Computed values

## 5-atom tantalum cluster on the bare (110) surface of rutile TiO$_2$, lowest heaped or upright form
r²SCAN+rVV10 results
remark: depends on the slab's thickness
smallest Ta-Ta separation within the cluster: 2.71 angstrom
nearest-neighbor distance to a surface O atom: 2.03 angstrom
Q$_{Bader}$ of the cluster: 3.80 e
net Hirshfeld spin moment of the cluster: 1.8 μ_B
cluster–substrate binding energy excluding the relaxation of the detached cluster (positive = bound): 14.72 eV